Computed values

- Mg2PtPd [Cmmm]: PBEsol bulk modulus 121 GPa
- AlGaIn6N6As2 [Cm]: LDA (remark: doubtful: it includes the strain energy of another functional's geometry) formation energy per atom -0.19 eV atom⁻¹
- orthorhombic Cd$_{2}$OSe(100) surface [Cmc2$_{1}$], 9.3 Å thick: HSE06 E$_{vac}$ − E$_{VBM}$ 6.01 eV
- MgFe6Ge6 [P6/mmm], (10-11) surface, 7.5 Å film: PBEsol mean distance to the closest neighbouring atom 2.427 angstrom, z$_{max}$ − z$_{min}$ of the slab's atomic positions 6.475 angstrom, minimum interatomic distance 2.286 angstrom
- Mg2PdGa8 [P4/mmm], neutral Ga vacancy (site 1 of 3), 33-atom cell, from the pure elements: r2SCAN (remark: doubtful: a reported test of magnetic order or of stability may not show what is said of it) ΔE$_{f}$ -0.51 eV
- orthorhombic Cu$_{3}$SbTe$_{4}$ [Fmm2]: GAM calculated VBM–CBM gap 0.00 eV
- monoclinic CuNi$_{4}$Co$_{3}$ [P2/m], neutral interstitial C atom, 32 atoms per supercell: r2SCAN DOS near E$_{F}$ (about ±0.4 eV) 0.947 states/eV per atom, spin polarization P close to the Fermi level -69.10 %, total spin magnetic moment of the cell 30.83 μB, highest spin moment of any atom 1.986 μB
- In3Te [Pnma], (001) surface, 12.9 Å film: PBEsol E$_{vac}$ − E$_{F}$ 3.94 eV